Calculated properties

## bare amorphous Al2O3 substrate, O atom (bonded to H and C, and to Al of the surface) of intact adsorbed MeOH, areal coverage of 0.90 per square nanometer
r2SCAN ΔSCF on r2SCAN+rVV10 geometries results
remark: one small patch, and a learned potential made the glass; at best metastable, as a reacted form is lower
O 1s core-level binding energy (CLBE, from the surface's pre-adsorption vacuum level, aligned to one measured peak): 541.04 eV
ΔE_B(O 1s) relative to the substrate line: 4.17 eV
O 1s initial-state shift vs. the substrate line: 3.28 eV
O 1s final-state shift vs. the substrate line: 0.89 eV

## bare β-Si3N4(0001), O atom (bonded to H and O; donating an H bond to N) of intact adsorbed H2O2, coverage 0.67 per nm²
PBEsol ΔSCF on r2SCAN+rVV10 geometries results
remark: its lab check passed, but had no case like this; the surface is metastable, as it has a lower form; at best metastable, as a reacted form is lower; less sure, as electrons probably drifted into a level that the hole pulls down
O 1s core-level binding energy (CLBE, from the surface's pre-adsorption vacuum level, aligned to one measured peak): 538.03 eV

## hydroxylated α-cristobalite SiO2(101) (single silanols, 4.9 OH/nm²), O atom (in a molecule with no bond to the surface; bonded to C and Sb; accepting an H bond from O; one of 3 alike) of intact adsorbed Sb(OEt)3, areal coverage of 0.61 per square nanometer
HSE06 ΔSCF on r2SCAN+rVV10 geometries results
remark: its lab check passed, but had no case like this; less sure, as electrons probably drifted into a level that the hole pulls down
O 1s core-level binding energy (CLBE, from the surface's pre-adsorption vacuum level, aligned to one measured peak): 537.06 eV
ΔE_B(O 1s) relative to the substrate line: -0.89 eV

## (-111)-oriented monoclinic HfO2 after surface hydroxylation (2.3 × 10¹⁴ terminal and 2.3 × 10¹⁴ bridging OH groups/cm²), surface O atom (bonded to 2 Hf, and to C of the adsorbate; 0.7 Å below the adsorbate-free surface's top heavy atom) beside intact adsorbed Co(CO)3(NO), areal coverage of 0.76 per square nanometer
HSE06 ΔSCF on r2SCAN+rVV10 geometries results
remark: its lab check passed, but had no case like this; a bond of the surface opens
O 1s core-level binding energy (CLBE, from the surface's pre-adsorption vacuum level, aligned to one measured peak): 536.80 eV
ΔE_B(O 1s) relative to the substrate line: 1.60 eV

## hydroxylated (0001) slab of hexagonal La2O3 (OH coverage: 10.0 nm⁻²), surface O atom (bonded to H and 3 La; donating an H bond to S; 0.7 Å below the adsorbate-free surface's top heavy atom) beside reacted H2S (split into SH (on La) and H (on O)), areal coverage of 0.83 per square nanometer
HSE06 ΔSCF on r2SCAN+rVV10 geometries results
remark: its lab check passed, but had no case like this; one of several forms of this termination; the surface is metastable, as it has a lower form; other products may be lower; a little less sure, as it converged slowly
O 1s core-level binding energy (CLBE, from the surface's pre-adsorption vacuum level, aligned to one measured peak): 534.08 eV

## HfO2/SiO2 on Si0.5Ge0.5(001) strained to Si, mean line of the regular O atoms inside the amorphous SiO2 on the channel's upper face in a stack
r2SCAN ΔSCF on HSE06 geometries results
remark: one small model of the interface; the alloy is an ordered stand-in
O 1s line position on the binding-energy scale (Si0.5Ge0.5 VBM at zero, calibrated to one measured line): 532.81 eV

## ZrO2(-111) (monoclinic, hydroxylated, bridging OH at 4.5 nm⁻²), O atom (bonded to H and O, and to Zr of the surface; donating an H bond to O) of intact adsorbed H2O2, areal coverage of 0.75 per square nanometer
HSE06 ΔSCF on r2SCAN+rVV10 geometries results
remark: its lab check passed, but had no case like this; at best metastable, as a reacted form is lower; a bond of the surface opens; less sure, as electrons probably drifted into a level that the hole pulls down
O 1s core-level binding energy (CLBE, from the surface's pre-adsorption vacuum level, aligned to one measured peak): 538.09 eV
ΔE_B(O 1s) relative to the substrate line: 3.45 eV

## hydroxylated β-Ga2O3(010), with 5.8 terminal OH and 5.8 bridging OH per nm², O atom (in C9H21O3Ti; bonded to C and Ti; accepting an H bond from O; one of 3 alike) of the adsorbed product of the step O-H* + Ti(OiPr)4 → O-Ti(OiPr)3* + iPrOH, coverage 0.73 per nm²
r2SCAN ΔSCF on r2SCAN+rVV10 geometries results
remark: its lab check passed, but had no case like this; the product may have lower forms
O 1s core-level binding energy (CLBE, from the surface's pre-adsorption vacuum level, aligned to one measured peak): 536.40 eV
ΔE_B(O 1s) relative to the substrate line: 0.67 eV
O 1s initial-state shift vs. the substrate line: 0.65 eV
O 1s final-state shift vs. the substrate line: 0.02 eV